Calculated properties

When Ti3W (P2_1/m, no. 11) is calculated with r²SCAN, the v_F is 2.61 10⁵ m/s, the ω_p,a is 3.36 eV, the plasma frequency along the b axis is 5.03 eV and the plasma energy along the c direction is 2.93 eV.